Crystal	Space group	Case	Theory	Remark	Result
4H-silicon carbide	P6_3mc, #186	C-Ti pair (C_i–Ti_Si), 4H polytype, charge -1, Cs symmetry, local vibrational mode: the 3rd highest of 3, mostly of atoms other than the defect's C, in a phonon gap	r2SCAN	its lab check passed, but had no case like this	isotope shift of the harmonic wavenumber (¹³C in place of ¹²C at the defect's C) -1.3 cm-1
alpha-gallium nitride	-	Zn-S pair (Zn_Ga–S_N), charge 0, Cs symmetry, local vibrational mode: the 3rd highest of 3, in a phonon gap	r2SCAN	its lab check passed, but had no case like this	isotope shift of the harmonic wavenumber (³⁴S in place of ³²S at the defect's S) -8.2 cm-1